DFT results

CuF6Rb2Sc [Fm-3m] by DFT-HSE06 -> calculated lowest direct bandgap 3.98 eV
Ti2Nb2AlC3 [P63/mmc] by DFT-r2SCAN -> formation energy from the elements -0.75 eV atom⁻¹
LiNiO2 [P2/c] by DFT-r2SCAN -> V/N 8.3 Å3/atom
neodymium pyrogermanate (Nd2Ge2O7) [C2/m] by DFT-r2SCAN (remark: 4f levels left out) -> calculated lowest direct bandgap 4.50 eV
CaCl12Cr3Cs4 [Im-3] by DFT-r2SCAN -> largest site-resolved magnetic moment 3.45 μ_B, volume magnetization μ_0M 0.25 T, energy of the lowest non-ferromagnetic order relative to the ferromagnetic state 57 meV per magnetic atom
Al5FeGd3 [P-3m1] by DFT-r2SCAN -> theoretical density 6.11 g cm⁻³, energy relative to the most stable decomposition products 25 meV atom⁻¹, energy of cohesion 4.31 eV atom⁻¹, DOS at E_F 0.66 per eV per atom
CdClO3V [C2/m] by r2SCAN+rVV10 -> magnetization M 0.00 μB per atom
FeH6Sr2 [Fm-3m], gap: G0W0, wavelength: 589, thickness: 500 by r2SCAN with independent particles and G0W0's gap, where absorption reaches 1 per μm (remark: by direct transitions alone, 0.46 eV above the indirect gap) -> optical absorption edge taken at α = 1 μm⁻¹ 3.34 eV